Computed values

- F-43m GaAs host with magnesium incorporated at 3.12% of the gallium lattice positions (6.9×10²⁰ cm⁻³), neutral dopants in a periodic supercell, undoped r2SCAN lattice parameters, without SOC: LAK on r2SCAN geometries (remark: not checked against measurements) number of mobile holes per impurity atom 1
- Ru(0001) with a quarter monolayer of atomic oxygen adsorbed at hcp hollows in a (2×2) arrangement, surface Ru atom (bonded to O and 9 Ru, and to N of the adsorbate; 1.1 Å below the adsorbate-free surface's top heavy atom; one of 2 alike) beside intact adsorbed benzotriazole, 0.99 nm⁻² coverage: r2SCAN ΔSCF on r2SCAN+rVV10 geometries (remark: its lab check passed, but had no case like this) BE(Ru 3d5/2) relative to the Fermi edge with single-line experimental calibration 280.07 eV, Ru 3d5/2 core-level shift with respect to the substrate line 0.08 eV, initial-state term of ΔE<sub>B</sub>(Ru 3d5/2) relative to the substrate line 0.15 eV, Ru 3d5/2 final-state shift vs. the substrate line -0.07 eV
- splitting of B(SH)<sub>3</sub>⁺ in vacuum into neutral B(SH)<sub>2</sub> and the SH cation: ωB97M-V//ωB97X-D3(BJ) (remark: not checked against measurements) dissociation energy at 0 K 5.12 eV
- Hf<sub>0.5</sub>Zr<sub>0.5</sub>O<sub>2</sub>:Ga (Pca2₁, 6.25% cation-site substitution, 1.56% of O sites vacant for charge balance), (001) film, +2% biaxial strain, Hf<sub>15</sub>Zr<sub>15</sub>Ga<sub>2</sub>O<sub>63</sub> SQS cell, single domain, axis 1 = long axis, axis 3 ∥ P (fluorite reference): r2SCAN+rVV10 (remark: not checked against measurements) piezoelectric modulus e<sub>33</sub> -1.83 C/m², piezoelectric modulus e<sub>31</sub> -2.72 C/m², piezoelectric modulus e<sub>32</sub> -1.76 C/m², piezoelectric modulus e<sub>15</sub> -0.53 C/m², piezoelectric modulus e<sub>24</sub> 0.69 C/m²
- Os (P63/mmc), free-standing 1 nm diameter [0001] nanowire, 24 atoms per repeat, 300 K, current along the wire, by projection on atomic spheres: DFT-r2SCAN (remark: magnetic here, unlike the bulk, perhaps spuriously; functionals differ widely on its moments) G<sub>undercoordinated</sub>/G<sub>total</sub> (ballistic) 79.0 %
- Si<sub>44</sub>N<sub>62</sub>H<sub>26</sub> model of a-SiN:H with 20% hydrogen content, reaction Si-H + HF → Si-F + H2 of one molecule with one Si-H bond, at one 1.49 Å bond picked as typical, with the attacked Si bonded to 1 H and 3 N, and the leaving H to 1 Si, in the product: r2SCAN+rVV10 (remark: the glass is a bond-switching model) Si–F_mol distance at the attacked Si 1.63 Å
- a Ga dangling bond (backed by three N) with added H near the interface of Al2O3 on Al0.25Ga0.75N(0001), 0.8 Å into the Al0.25Ga0.75N from interface 1, the Ga face, (0001), of Al0.25Ga0.75N against Al2O3: DFT-r2SCAN (remark: one site in one model; shallow levels aren't counted; a lower structure may be missing; the passivant doesn't stay bonded at the defect; the defect moves or rebonds away from this site) lowest-energy charge state with the Fermi level at the Al<sub>0.25</sub>Ga<sub>0.75</sub>N valence band edge 2 e, q (E<sub>F</sub> at Al<sub>0.25</sub>Ga<sub>0.75</sub>N CBM) 0.00 e
- amorphous Ga<sub>2</sub>O<sub>3</sub> (a-Ga<sub>2</sub>O<sub>3</sub>), Ga atom (bonded to 4 O at 1.85 to 1.87 Å), sample 2, generated by quenching, no defect introduced: HSE06 on r2SCAN geometries (remark: such values missed their lab check; a learned potential made the glass) ⁷¹Ga quadrupolar coupling constant C_Q 10.3 MHz
- interstitial H in a non-crystalline In-Ga-Zn mixed oxide (In:Ga:Zn = 2:1:3 by moles of metal), E<sub>F</sub> = E<sub>CBM</sub>, μ = ½E(H<sub>2</sub>): DD-PBE0 (remark: a learned potential made the glass; not checked against measurements) site-to-site variation (standard deviation) of ΔH<sub>f</sub> for the defect with charge +1 0.23 eV, formation energy standard deviation across sites (charge -1, -1 state restricted to the hydride) 0.31 eV
- clean Cu(111), O atom (in C5O5W; bonded to C; one of 5 alike) of reacted W(CO)6 (split into C5O5W (on Cu) and CO (on Cu)), 1.14 nm⁻² coverage: r2SCAN ΔSCF on r2SCAN+rVV10 geometries (remark: its lab check passed, but had no case like this; other products may be lower; a charge-transfer final state, so the main line may lie higher) BE(O 1s) relative to the Fermi edge with single-line experimental calibration 532.43 eV
- Al-site Cl at the [1-10] symmetric tilt Σ3 (112) grain boundary in CsCl-type RuAl, solute coverage of one atom per 0.87 nm²: DFT-r2SCAN (remark: not checked against measurements; the host has moments that may be an artifact) segregation energy at the most stable site, relative to a substitutional site in bulk RuAl (negative = favorable segregation) -0.87 eV
- V_O defect in the interface region of a-HfO<sub>2</sub> on a-In<sub>3</sub>GaZn<sub>2</sub>O<sub>8</sub>, d = 2.5 Å from interface 1 into a-In<sub>3</sub>GaZn<sub>2</sub>O<sub>8</sub>, first shell 3 In / 1 Zn: DFT-r2SCAN (remark: one site in one model; a lower structure may be missing; the same calculation in HSE06 missed its lab check) effective correlation energy U_eff at charge state +1 -0.23 eV